At the HSE06 hybrid DFT level, Rb2LiIrCl6 in I4/m, tetragonal shows an elastic constant C33 of 31.77 GPa, an elastic constant C44 of 15.14 GPa, a Poisson's ratio from the Hill-averaged bulk and shear moduli of 0.313, a polycrystalline P-wave velocity of 3.140 km s⁻¹, a transverse elastic wave velocity in the polycrystal of 1.637 km s⁻¹ and an elastic Debye temperature θ_D of 187.1 K.
According to PET-OMAD-S (machine-learned potential), AlB2P3 in P3m1, trigonal has a mean atomic volume of 14 Å3/atom.